Simulation summary

Ga dangling bond (backed by three As) with added H near the interface of HfO2 on GaAs(110), depth 0.9 Å in GaAs from interface 1, upper GaAs(110)/HfO2 interface
functional: HSE
remark: one site in one model
net spin moment (charge state 0): 0.00 μB

reaction tmm* + O* → CH2C(CH)CH2* + OH* on Mo(111), tmm: trimethylenemethane
functional: harmonic transition-state theory on optB88-vdW//rev-vdW-DF2
remark: the same calculation in rev-vdW-DF2 missed its lab check on barriers
log10 of the forward rate constant in s⁻¹ (200 °C, per site at unit coverages): 0.6
log10 of the forward rate constant in s⁻¹ (300 °C, per site at unit coverages): 2.6
log10 of the forward rate constant in s⁻¹ (400 °C, per site at unit coverages): 4.1
log10 of the backward rate constant in s⁻¹ (300 °C, per site at unit coverages): 8.6

bare Co(0001) surface, reaction Ru(dmbd)(CO)3 → C9H9O3Ru* + H* (by C-H scission; Ru(dmbd)(CO)3 = tricarbonyl(2,3-dimethylbutadiene)ruthenium), 0.84 nm² supercell, gas pressure 10 Pa
functional: transition-state theory on r2SCAN+rVV10
remark: this method missed its lab check on sticking probabilities; assumes that the H is carried off; crowded by its periodic images; with estimated vibrations
log10 of the net rate per site in s⁻¹, ignoring competing reactions (150 °C): 4.2
log10 of the net rate per site in s⁻¹, ignoring competing reactions (250 °C): 4.1
log10 of the net rate per site in s⁻¹, ignoring competing reactions (350 °C): 4.1
log10 of the net rate per site in s⁻¹, ignoring competing reactions (450 °C): 4.1

fluorinated β-Ga2O3(010), with 2.9 terminal F and 8.7 bridging F per nm², etch step *GaF3 + HCl(g) → *GaF3-Cl + H (on 1 O) (HCl splitting its H-Cl bond), 1.37 nm² cell
functional: HSE06-D3(BJ)//r2SCAN+rVV10
remark: not checked against measurements; other bonds change too; the product isn't quite the equation's; the surface is metastable, as it has a lower form
reverse barrier: 1.83 eV